Simulation summary

GaAs (gallium monoarsenide) (F-43m), interstitial beryllium at the 90° Shockley partial with an arsenic core, Burgers vector 1/6⟨112⟩, line along ⟨110⟩, glide plane (111), core structure: glide set, with the double-period reconstruction, one defect per 16.0 Å of line
functional: r2SCAN
nearest-neighbour distance of Be in the bulk, charge state +2: 2.41 Å
q_Löwdin(Be), bulk, defect charge +2: 1.48 e

GaN (gallium mononitride) (P63mc), Be substituting for Ga at an undissociated basal screw dislocation, Burgers vector 1/3⟨11-20⟩, line along ⟨11-20⟩, core structure: shuffle set, in the middle of a six-membered ring, one defect per 12.7 Å of line
functional: r2SCAN
distance between Be and its closest neighboring atom at the core, charge -1: 1.63 Å
Löwdin charge on Be at the dislocation core in charge state -1: 1.57 e
core-centre distance of the minimum-energy site, charge -1: 2.1 Å
excess Voronoi cell volume in the defect-free core at its preferred segregation site (charge state -1): 0.2 %